With r²SCAN, we obtain for CrNiP (space group Pnma) a density of 6.62 g/cm³, an energy above competing phases of -121 meV/atom, a cohesive energy of 4.45 eV/atom and a states at Fermi level of 0.15 per eV per atom.
With r²SCAN, we obtain for Au1 La12 Ni23 Rh36 (space group P-6m2, no. 187) a density of 9.91 g/cm³, an energy above competing phases of 12 meV/atom, a cohesive energy of 5.27 eV/atom and a states at Fermi level of 0.90 per eV per atom.
With r²SCAN, we obtain for Ag8 Sn3 (space group C2/m, no. 12) a density of 9.62 g/cm³, an energy above competing phases of 54 meV/atom, a cohesive energy of 2.92 eV/atom and a states at Fermi level of 0.32 per eV per atom.
Calculations on beta-Ge3N4 (space group P63/m) (no spin) with r²SCAN yield a density of 5.27 g/cm³ and a cohesive energy of 4.56 eV/atom. As measured, Ge3N4 (rhombohedral, R-3) has a density of 5.25 g/cm³ (pycnometry).
With r²SCAN, we obtain for Co1 Ga4 Sm1 (space group Cmcm, no. 63) a density of 7.88 g/cm³, an energy above competing phases of 14 meV/atom and a states at Fermi level of 0.33 per eV per atom.
Calculations on Ca4 Sb2 Te1 (space group I-42d, no. 122) with r2SCAN+rVV10 yield a density of 4.19 g/cm³, an energy above competing phases of -20 meV/atom and a cohesive energy of 3.86 eV/atom.
Calculations on CdIn4P4Se (space group R3m) with r²SCAN yield a density of 4.89 g/cm³, an energy above competing phases of 12 meV/atom and a cohesive energy of 3.12 eV/atom.
Calculations on beta-MgMoO4 (space group C2/m) with r²SCAN yield a density of 3.81 g/cm³, an energy above competing phases of -46 meV/atom and a cohesive energy of 5.61 eV/atom.